Simulation summary

* WIrO$_{4}$ (Cmmm), (1 0 0) surface, 13.2 Å thick film: BLYP (remark: doubtful: it includes the strain energy of another functional's geometry) E$_{surf}$ 1.41 J/m2
* CuPt-ordered Ga2AsSb (R3m), (11-20) surface, 4.2 Å film: DFT-LDA (remark: doubtful: it includes the strain energy of another functional's geometry) E$_{surf}$ 0.56 J/m2
* LaAlO$_{3}$ (I4/mcm), (1 0 0) surface, 8.1 Å thick film: PET-OMat-S (machine-learned potential) E$_{surf}$ 1.14 J/m2
* TiNbO4 (Cmmm), (010) surface, 13.5 Å film: r2SCAN meta-GGA E$_{surf}$ 0.63 J/m2
* GaAl$_{3}$N$_{4}$ (R-3m), (11-20) surface, 5.8 Å thick film: DFT (PBE) E$_{surf}$ 2.51 J/m2
* Zn$_{2}$SO (P4/mmm), (1 1 0) surface, 4.7 Å thick film: revPBE E$_{surf}$ -0.03 J/m2
* MgZnHF$_{3}$ (Cmcm), (1 1 0) surface, 9.0 Å thick film: PET-MAD-S 1.6 (machine-learned potential) E$_{surf}$ 0.71 J/m2
* RuCoAl2 (Fm-3m), (110) surface, 6.2 Å film: PET-OMat-S (machine-learned potential) E$_{surf}$ 2.15 J/m2
* RhCo (R-3m), (11-20) surface, 5.2 Å thick film: DFT (PBE) (remark: doubtful: it includes the strain energy of another functional's geometry) E$_{surf}$ 2.45 J/m2
* W2MoSi6 (Fmmm), (001) surface, 20.4 Å film: PET-OMAD-S (machine-learned potential) E$_{surf}$ 2.21 J/m2
* ZrTa$_{2}$Si$_{6}$ (C222), (0 0 1) surface, 6.7 Å thick film: MACE-MPA-0 (machine-learned potential) E$_{surf}$ 1.98 J/m2
* CoP$_{2}$ (P2$_{1}$/c), (0 1 0) surface, 8.3 Å thick film: PW91 (remark: doubtful: it includes the strain energy of another functional's geometry) E$_{surf}$ 1.71 J/m2
* Th$_{2}$Al (I4/mcm), (1 0 1) surface, 11.2 Å thick film: r2SCAN meta-GGA E$_{surf}$ 1.30 J/m2
* Cu$_{2}$CdSn (P-6m2), (11-20) surface, 6.3 Å thick film: DFT (PBE) E$_{surf}$ 0.74 J/m2
* bct Sn (I4/mmm), (110) surface, 15.1 Å film: DFT (PBEsol) (remark: doubtful: it includes the strain energy of another functional's geometry) E$_{surf}$ 0.46 J/m2; vs expt.: Sn (I41/amd): mean surface energy 0.673 J/m² (at melting point, in vacuum, zero creep)
* Ge5Si2C (P3m1), (11-20) surface, 7.5 Å film: r2SCAN meta-GGA (remark: doubtful: it includes the strain energy of another functional's geometry) E$_{surf}$ 0.60 J/m2
* rock-salt GeTe, (1 0 0) surface, 12.0 Å thick film: RPBE (remark: doubtful: it includes the strain energy of another functional's geometry) E$_{surf}$ 0.01 J/m2
* TaW3 (Fm-3m), (110) surface, 9.0 Å film: DFT-LDA E$_{surf}$ 3.53 J/m2
* VSi$_{2}$ (Fddd), (0 0 1) surface, 8.3 Å thick film: PET-OMAD-S (machine-learned potential) E$_{surf}$ 2.18 J/m2
* cubic SnP, (0 0 1) surface, 5.6 Å thick film: SevenNet-0 (machine-learned potential) E$_{surf}$ 0.20 J/m2
* In$_{2}$AlAs$_{3}$ (P3m1), (11-20) surface, 4.3 Å thick film: DFT-LDA (remark: doubtful: it includes the strain energy of another functional's geometry) E$_{surf}$ 0.57 J/m2
* GaAlO$_{3}$ (R-3), (10-11) surface, 8.1 Å thick film: SevenNet-l3i5 (machine-learned potential) E$_{surf}$ 1.57 J/m2
* β-NaS (P6$_{3}$/mmc), (11-20) surface, 11.1 Å thick film: DFT (PBEsol) E$_{surf}$ 0.43 J/m2
* Cr$_{3}$Fe$_{4}$ (C2/m), (1 0 0) surface, 12.4 Å thick film: DFT (PBEsol) (remark: doubtful) E$_{surf}$ 3.69 J/m2